Simulation summary

Crystal	Symmetry	Functional	Remark	Result
BO$_{4}$Ta	I4$_{1}$/amd	LDA	-	minimum optical phonon frequency ω$_{min}$ at the Γ point (imaginary modes negative) 130.8 cm^-1
MoSe$_{4}$Zr	P$\bar{6}$m2	GFN1-xTB (tight binding)	doubtful: it relaxed to a cell whose proportions differ from the given one's by over 8%	VRH shear modulus G 15.82 GPa; Hill-averaged Young's modulus 42.51 GPa; elastic stiffness c11 111.4 GPa; elastic stiffness c12 43.36 GPa; elastic stiffness c13 13.52 GPa